First-principles data

Co2FeGa (110) (Fm-3m)/gold (110) (Fm-3m) stack by r²SCAN+rVV10 → work of separation 3.03 J/m², shortest distance across 2.57 Å, contact potential -0.312 eV
Rb2PtS2 (001) (Immm)/argon (100) (Fm-3m) stack by r²SCAN+rVV10 → work of separation 0.134 J/m², shortest distance across 3.55 Å, interface dipole -0.0366 eV
cobalt disilicide (111) (Fm-3m)/rhodium silicide (111) (P213) stack by r²SCAN+rVV10 → work of separation 3.97 J/m², shortest distance across 2.42 Å, contact potential 0.614 eV
praseodymium oxysulfide (01-11) (P-3m1)/copper gallium sulfide (101) (I-42d) stack by r²SCAN+rVV10 → work of separation 0.643 J/m², shortest distance across 1.93 Å, interface dipole -0.866 eV
P-3m1 Ho2O2Se(01-11) on P2/c GdTaO4(001) by r²SCAN+rVV10 → work of separation 1.34 J/m², shortest distance across 2.09 Å, interface dipole -0.334 eV
Pm-3m LaSn3(111) on Pm-3n Mo3Ge(111) by r²SCAN+rVV10 → work of separation 2.98 J/m², shortest distance across 2.75 Å, contact potential -0.362 eV
barium telluride (100) (Fm-3m)/strontium yttrium oxide (001) (Pnma) stack by r²SCAN+rVV10 → work of separation 0.718 J/m², shortest distance across 2.70 Å, interface dipole -0.00885 eV
hafnium monosilicide (001) (Pnma)/zinc fluoride (100) (P42/mnm) stack by r²SCAN+rVV10 (remark: this method failed a lab check: work of separation) → work of separation 1.41 J/m²